Simulation summary

1. gaseous TiBr2, name: titanium dibromide: B2GP-PLYP-D3(BJ)//ωB97X-D3(BJ) (remark: not checked against measurements) adiabatic ionization potential 7.97 eV
2. B4 zinc oxide, Mn substituting for Zn (MnZn), lowest-energy configuration for each charge state: DD-r2SCAN (remark: not checked against measurements) (1+/0) defect level above the top of the valence band 1.38 eV, dε(+1/0)/dP, referenced to the VBM 3 meV/GPa, ∂(E_CBM − ε(+1/0))/∂P 12 meV/GPa
3. the reaction Ni(iPr-dad)2(g) + 1/3 Si3H8(g) → NiSi(s) + 10/3 CH3CHCH2(g) + 2 CH3CN(g) + 2 HCN(g) + 10/3 H2(g), iPr-dad: 1,4-diisopropyl-1,4-diazabutadiene: ωB97M(2) with measured sublimation enthalpies and rev-vdW-DF2's formation energy of the solid (remark: the same calculation in ωB97M-V missed its lab check) ΔH(298 K) of reaction 3.85 eV
4. (100) HfF₄ surface, reaction Hf* + F* + CH3COOH(g) → Hf(CH3COO)* + HF(g) at a top Hf atom (originally bonded to 6 F), cell area 1.52 nm²: ωB97M-V//r2SCAN+rVV10 (remark: not checked against measurements) ligand uptake energy (negative = exothermic) -0.86 eV
5. (-111)-oriented monoclinic HfO₂ after surface hydroxylation (2.3 × 10¹⁴ terminal and 2.3 × 10¹⁴ bridging OH groups/cm²), surface O atom (bonded to 2 Hf, and to C of the adsorbate; 0.6 Å below the adsorbate-free surface's top heavy atom) beside intact adsorbed CoCp(CO)2, surface coverage 0.76 nm⁻²: HSE06 ΔSCF on r2SCAN+rVV10 geometries (remark: its lab check passed, but had no case like this; a bond of the surface opens; less sure, as electrons probably drifted into a level that the hole pulls down) binding energy Eb of the oxygen 1s level with respect to the vacuum level of the surface without adsorbates (calibrated to one measured line) 536.66 eV, O 1s relative binding energy (substrate line set to zero) 1.47 eV
6. gas-phase reaction CH3CH2OH + Si(NH2)4 → NH3 + Si(NH2)3(OCH2CH3), second reactant: a molecular model of an amino group; surface modeled: silicon nitride: r2SCAN-D4//ωB97X-D3(BJ) (remark: not checked against measurements) ΔH of reaction at 298 K -49.3 kJ mol⁻¹
7. ordered Hf₀.₅Zr₀.₅O₂ (P2₁), interstitial As atom (Asᵢ), chemically ordered alloy: DFT-HSE06 closest arsenic–oxygen distance, charge state +5 1.79 Å, closest arsenic–oxygen distance, charge state +3 1.72 Å, closest arsenic–oxygen distance, charge state +1 1.83 Å, closest arsenic–oxygen distance, charge state -1 1.85 Å
8. gaseous La(SiH3)3, name: tris(silyl)lanthanum: binary-encounter-Bethe (BEB) theory on Hartree-Fock orbitals with an ωB97M-V threshold (remark: not checked against measurements; Hartree-Fock's electronic state may differ from DFT's) total electron impact ionisation cross-section at 10 eV 1.17 Å², total electron impact ionisation cross-section at 12 eV 2.85 Å², total electron impact ionisation cross-section at 15 eV 6.38 Å², total electron impact ionisation cross-section at 20 eV 11.4 Å², total electron impact ionisation cross-section at 30 eV 17.2 Å², total electron impact ionisation cross-section at 50 eV 20.3 Å²
9. decomposition of adsorbed CH₂CH(O)CHCH to adsorbed CH₂CHO and adsorbed C₂H₂ on the Mo(110) surface: rev-vdW-DF2 (remark: not checked against measurements) reaction energy relative to isolated adsorbed species, without coadsorbate interactions -1.05 eV
10. gas-phase DEA reaction CF₃CF=CH₂ + e⁻ → CF₃CFCH + H⁻, parent molecule: 2,3,3,3-tetrafluoropropene: B2GP-PLYP-D3(BJ)//ωB97X-D3(BJ) (remark: not checked against measurements) thermodynamic energy threshold E_thr at 0 K 4.38 eV
11. SrAuCd (Pnma), relaxed using the r2SCAN functional, b the shortest axis and c the longest: r2SCAN + spin-orbit coupling + Boltzmann transport with a constant relaxation time (remark: the same calculation in r2SCAN missed its lab check on Hall coefficients for a constant mean free path) normal Hall coefficient at 295 K (low field along a, negative for n-type conduction) 6.58 ×10⁻¹⁰ m³/C, ordinary RH (B ∥ b, B → 0, 295 K) -4.40 ×10⁻¹⁰ m³/C, RH (ordinary, B → 0, B ∥ c, T = 295 K, negative if electron-like) 1.77 ×10⁻¹⁰ m³/C, ordinary Hall coefficient R0 in the weak-field limit at 295 K, averaged over directions (negative for electron-like carriers) 1.32 ×10⁻¹⁰ m³/C
12. nitrogen atom replacing sulfur in a free-standing GaS monolayer: DFT-HSE06 (remark: such values missed their lab check) (1+/0) defect level above the top of the valence band 0.53 eV, (1+/0) defect level below the bottom of the conduction band 2.70 eV, charge-state transition energy E(+1/0) on the absolute vacuum scale -6.24 eV, (0/1−) defect level above the top of the valence band 1.44 eV, (0/1−) defect level below the bottom of the conduction band 1.80 eV, charge-state transition energy E(0/-1) on the absolute vacuum scale -5.33 eV